formula; space group; functional; calculated E_g [eV]
Nb2WRe5N12; P321; r2SCAN meta-GGA; 0.0